Computed values

According to r2SCAN, AsGaIn2N2 (P3m1) has a lowest zone-center optical phonon frequency (negative if imaginary) of 58.92 cm^-1.
At the SevenNet-0 (machine-learned potential) level, HfSi3C4 (P-4m2) (remark: without LO-TO splitting) shows an ω_max(Γ) of 824 cm^-1.